First-principles data

Q: What does DFT (r2SCAN) give for As_{P} in trigonal MnBaP2S8 (P-3, no. 147) (1 out of 6)?
A: The a is 5.902 Å, the c-axis lattice parameter is 8.676 Å, the average bond length at the dopant site (4 nearest neighbors) is 2.192 Å and the relative change in mean atomic volume is 0.799 %.

Q: What does DFT (r2SCAN) give for monoclinic MoTiHf2C2N2 (C2, no. 5)?
A: The average bond length from Hf to its 6 closest atoms is 2.227 Å.

Task: estimate the r2SCAN+D3(BJ) result for the (010) surface plane of monoclinic V5TaC6 (C2/m, no. 12) (slab thickness = 8.9 Å).
Answer: γ_surf 3.7 J m⁻²

Q: What does hybrid DFT (HSE06) give for the (100) surface plane of tetragonal PdIr2Si2 (P4/mbm, no. 127) (slab thickness = 10.5 Å)?
A: The calculated band gap is 0.0 eV.

Q: What does LDA+U give for M'-type TaGdO4?
A: The largest local spin magnetic moment μ_spin is 6.859 μB.

Q: What does r2SCAN+SOC give for In_{Ge} (9-fold site) in hexagonal Ni6ScGe4 (P-6m2, no. 187) (1 out of 12) (remark: doubtful: the average over energy may be far from the value at the Fermi level itself, and can even change the other way)?
A: The density of states N(E) averaged over approximately E_F ± 0.4 eV is 0.489 states/eV per atom.

Task: estimate the r2SCAN+SOC result for Cd_{Ga} in tetragonal GaZn2 (I4/mmm, no. 139) (1 out of 9).
Answer: density of states N(E) averaged over approximately E_F ± 0.4 eV 0.227 states/eV per atom

Q: What does PET-OMat-S (machine-learned potential) give for CdIn4P4Se (R3m)?
A: The C44 is 23.45 GPa, the VRH Poisson's ratio is 0.287, the longitudinal wave speed c_L in a polycrystal is 4.393 km/s, the shear sound speed (polycrystalline) is 2.399 km/s and the Debye temperature Θ_D from the average sound velocity is 265.3 K.

Q: What does DFT (PBEsol) give for S substituting for P in Zn2Sn2PAs3 (C2) (1 in 4)?
A: The calculated highest occupied to lowest unoccupied eigenvalue gap is 0.000 eV.

Q: What does r2SCAN+SOC give for orthorhombic ordered Ge0.5Si0.5C (Ama2, no. 40)?
A: The density of states N(E) averaged over approximately E_F ± 0.2 eV is 0.258 states/eV per atom.

Q: What does DFT (r2SCAN) give for YFeGe2 (R-3m) (remark: not the ground state; doubtful)?
A: The bulk elastic modulus is 94 GPa.

Task: estimate the HISS result for the (0001) surface plane of rhombohedral AlGa8Ni6 (R-3, no. 148) (slab thickness = 9.7 Å) (remark: doubtful).
Answer: density of states N(E) averaged over approximately E_F ± 0.2 eV 0.273 states/eV per atom

Task: estimate the DFT (r2SCAN) result for the (11-20) surface of CrTiSiN (R3m) (5.8 Å film) (remark: doubtful).
Answer: largest local spin magnetic moment μ_spin 2.800 μB

Task: estimate the DFT (LDA) result for L10 FeNi.
Answer: calculated band gap 0.0 eV

Task: estimate the hybrid DFT (HSE06) result for the (110) surface of MnPt2Al (P4/mmm) (16.1 Å film) (remark: not the ground state).
Answer: WF 4.7 eV

Q: What does TPSS give for a nanosheet of rhombohedral TeSe2 (R-3m, no. 166) (1 ML)?
A: The calculated band gap is 0.5 eV.